Calculated properties

Within rev-vdW-DF2, surface-bound Ta(CH3O)5 on silicon-terminated TaSi2(10-12) is found to have a shortest bond from adsorbate Ta to surface Si of 2.74 Å, a shortest bond from adsorbate Ta to surface Ta of 2.98 Å, a shortest bond from adsorbate O to surface Si of 1.78 Å, a shortest bond from adsorbate O to surface Ta of 2.18 Å, a longest Ta-O bond length within the adsorbate of 2.26 Å and a longest C-O bond length within the adsorbate of 1.45 Å.